{"compound": "a-SiO2 slab with 4.1 surface OH per nm²", "system": "Mo(CO)6 adsorbed on a full inhibitor layer of butyltrihydroxysilane (bound by Si(nBu)(OH)3 + H* → SiC4H11O2* + H2O; 2.8 per nm²), less one molecule per cell,, 1.45 nm² cell", "method": "transition-state theory on rev-vdW-DF2//r²SCAN+rVV10", "remark": "not checked against measurements; one patch of a glass that a learned potential made; the slab has a lower form; with estimated vibrations", "Arrhenius activation energy for molecular desorption (250 °C) [eV]": 0.54, "log10[k_des,mol (s⁻¹)] at 150 °C": 9.9, "log10[k_des,mol (s⁻¹)] at 250 °C": 11.2, "log10[k_des,mol (s⁻¹)] at 350 °C": 12.0}
{"compound": "amorphous Si3N4 surface with 4.3 NH2 nm⁻² and 4.3 NH nm⁻²", "system": "tricarbonyl(trimethylenemethane)ruthenium adsorbed on a full inhibitor layer of butylamine (bound by BuNH2 → C4H11N*; 1.7 per nm²), 1.16 nm² cell", "method": "transition-state theory on r²SCAN+rVV10", "remark": "not checked against measurements; one patch of a glass that a learned potential made; the reference layer relaxed to a lower form; the slab has a lower form; with estimated vibrations", "Arrhenius activation energy for molecular desorption (250 °C) [eV]": 0.67, "log10 of the frequency factor for molecular desorption in s⁻¹ at 250 °C": 17.6, "log10[k_des,mol (s⁻¹)] at 150 °C": 9.6, "log10[k_des,mol (s⁻¹)] at 250 °C": 11.1, "log10[k_des,mol (s⁻¹)] at 350 °C": 12.1}
{"compound": "amorphous Al2O3 with 7.2 OH per nm²", "system": "(dimethylamino)trimethylsilane adsorbed, 1.11 nm² cell", "method": "transition-state theory on optB88-vdW//r²SCAN+rVV10", "remark": "not checked against measurements; one patch of a glass that a learned potential made; the slab has a lower form", "Arrhenius activation energy for molecular desorption (250 °C) [eV]": 1.12, "log10[k_des,mol (s⁻¹)] at 150 °C": 6.8, "log10[k_des,mol (s⁻¹)] at 250 °C": 9.4, "log10[k_des,mol (s⁻¹)] at 350 °C": 11.1, "log10[k_des,mol (s⁻¹)] at 450 °C": 12.3}
{"compound": "a-HfO2 slab with 6.7 surface OH per nm²", "system": "(cyclopentadienyl)tris(dimethylamido)hafnium adsorbed on a full inhibitor layer of 2,2,6,6-tetramethyl-3,5-heptanedione (enol) (bound by Hthd + OH* → C11H19O2* + H2O; 1.7 per nm²), 1.19 nm² cell", "method": "transition-state theory on ωB97M-V//r²SCAN+rVV10", "remark": "not checked against measurements; one patch of a glass that a learned potential made; with estimated vibrations", "Arrhenius activation energy for molecular desorption (250 °C) [eV]": 0.78, "log10[k_des,mol (s⁻¹)] at 150 °C": 9.9, "log10[k_des,mol (s⁻¹)] at 250 °C": 11.6, "log10[k_des,mol (s⁻¹)] at 350 °C": 12.8}
{"compound": "W(110) (clean surface)", "system": "HfI4 adsorbed on a full inhibitor layer of butylphosphonic acid (bound by BuPO3H2 → PC4H10O3* + ½ H2; 5.4 per nm²), less one molecule per cell,, 1.48 nm² cell", "method": "transition-state theory on optB88-vdW//r²SCAN+rVV10", "remark": "not checked against measurements; the reference layer relaxed to a lower form; with estimated vibrations", "Arrhenius activation energy for molecular desorption (250 °C) [eV]": 0.66, "log10[k_des,mol (s⁻¹)] at 150 °C": 9.9, "log10[k_des,mol (s⁻¹)] at 250 °C": 11.5, "log10[k_des,mol (s⁻¹)] at 350 °C": 12.5}
{"compound": "Ru(0001), with a quarter layer of O in hcp hollows (2×2)", "system": "tetrakis(dimethylamido)hafnium adsorbed, 1.01 nm² cell", "method": "transition-state theory on r²SCAN+rVV10", "remark": "not checked against measurements; crowded by its periodic images", "Arrhenius activation energy for molecular desorption (250 °C) [eV]": 3.08, "log10 of the frequency factor for molecular desorption in s⁻¹ at 250 °C": 23.8, "log10[k_des,mol (s⁻¹)] at 150 °C": -12.9, "log10[k_des,mol (s⁻¹)] at 250 °C": -5.9, "log10[k_des,mol (s⁻¹)] at 350 °C": -1.1, "log10[k_des,mol (s⁻¹)] at 450 °C": 2.3}